- OH-terminated α-cristobalite SiO₂(101) with 4.9 single Si-OH groups per nm², band of the antisymmetric Ga-O stretch of OH bonded to Ga (one mode per cell) at the reacting site before the step Ga-O-H* + HfCl4 → Ga-O-HfCl3* + HCl (earlier: GaMe3 binds at O-H and loses Me as CH4, then H2O replaces the grafted group's Me with OH, releasing CH4 (twice)), supercell cross-section 1.6 nm²: PBEsol (remark: such values missed their lab check in r2SCAN+rVV10; another conformer than in r2SCAN+rVV10; less sure, as it couples to atoms that were held) harmonic wavenumber 654 cm-1
- TiN(111), with a full layer of O in the places of the next N, and H on one O in three, band of the antisymmetric C-H stretch of CH3 bonded to Si (6 modes per cell) at the reacting site after the step O-H* + SiMe3(NMe2) → O-SiMe3* + HNMe2, 0.9 nm² cell: rev-vdW-DF2 (remark: such values missed their lab check in r2SCAN+rVV10; an idealized termination; the product may have lower forms) harmonic wavenumber (intensity-weighted mean) 3013 cm-1
- a-InGaZnO₄ terminated by OH at an areal density of 6.9 nm⁻², band of the bend of OH bonded to two Zn (mixed with the bend of OH bonded to Ga; the higher in wavenumber of 2 such; one mode per cell) at the reacting site before the step O-SiH2(NEt2)* + H2O → O-SiH2(OH)* + HNEt2 (earlier: SiH2(NEt2)2 binds at O-H and loses NEt2 as HNEt2), supercell cross-section 1.2 nm²: PBEsol (remark: such values missed their lab check in r2SCAN+rVV10; one small patch, and a learned potential made the glass) harmonic wavenumber 929 cm-1
- 4H-silicon carbide, Ti(Si)–Mg(Si) complex, 4H polytype, charge -1, C1 symmetry, local vibrational mode: the highest of 4, mostly of atoms other than the defect's Mg, in a phonon gap: HSE06 at r2SCAN's lattice (remark: its lab check passed, but had no case like this) harmonic wavenumber 707 cm-1
- otherwise H-terminated Si(001)-2×1, gain peak (mostly the symmetric Ge-H stretch of GeH3 bonded to Sn) in the infrared difference spectrum (after less before, reacting groups only, field normal to the surface, 20 cm-1 line width) of the step Ge2H6(g) → GeH3* + GeH3* (at the two atoms of one dimer (bare Si and bare Sn)), supercell cross-section 2.4 nm²: r2SCAN+rVV10 (remark: the product may have lower forms) harmonic wavenumber 2123 cm-1
- clean Mo(110) surface, band of the umbrella of CH3 bonded to Mo and Si (mixed with the antisymmetric deformation of CH3 bonded to Mo and Si; 3 modes per cell) at the reacting site after the step SiMe3(NMe2) → SiMe3* + NMe2*, supercell cross-section 1.1 nm²: rev-vdW-DF2 (remark: such values missed their lab check in r2SCAN+rVV10; the product may have lower forms) harmonic wavenumber (intensity-weighted mean) 1300 cm-1
- gallium nitride, V(N)–P(N) complex, charge -1, Cs symmetry, local vibrational mode: the 2nd highest of 3, in a phonon gap: PBEsol at r2SCAN's lattice (remark: its lab check passed, but had no case like this) harmonic wavenumber 426 cm-1
- hydroxylated α-Al₂O₃(0001) slab bearing 15.3 bridging OH per square nanometer of surface, band of the rock of CH3 bonded to Si (mixed with the bend of OH bonded to two Al; the highest in wavenumber of 3 such; 3 modes per cell) at the reacting site before the step O-SiMe3* + ZnEt2 → O-ZnEt* + SiMe3Et (earlier: SiMe3(NMe2) binds at O-H and loses NMe2 as HNMe2), supercell cross-section 1.4 nm²: r2SCAN+rVV10 (remark: such values missed their lab check in r2SCAN+rVV10) harmonic wavenumber (intensity-weighted mean) 832 cm-1
- gallium arsenide, Cu(Ga)–B(Ga) complex, charge -1, Cs symmetry, local vibrational mode: the highest of 3: PBEsol at r2SCAN's lattice harmonic wavenumber (64-site cell, one k-point) 536 cm-1
- tetragonal hafnium silicate (I4₁/amd), Ti(Hf)–P(Si) complex, charge -1, Cs symmetry, local vibrational mode: the only one, mainly a stretch of O-P: PBEsol at r2SCAN's lattice (remark: its lab check passed, but had no case like this; may lie within the host's longitudinal optical band) harmonic wavenumber 1126 cm-1
- bare AlN(101̄0) surface with no adsorbates, band of the symmetric N-C stretch of CH3 bonded to N (the lower in wavenumber of 2 such; one mode per cell) at the reacting site after the step Hf(NMe2)4 → Hf(NMe2)3* + NMe2*, supercell cross-section 0.9 nm²: rev-vdW-DF2 (remark: the product may have lower forms) harmonic wavenumber 878 cm-1
- amorphous Si3N4 with 4.3 NH2 and 4.3 NH per nm², band of the rock of NH2 bonded to Si (mixed with the Si-N stretch of NH2 bonded to Si; the lower in wavenumber of 2 such; 3 modes per cell) at the reacting site before the step N-H* + SiMe3(NMe2) → N-SiMe3* + HNMe2, 1.2 nm² cell: PBEsol (remark: such values missed their lab check in r2SCAN+rVV10; one small patch, and a learned potential made the glass) harmonic wavenumber (intensity-weighted mean) 845 cm-1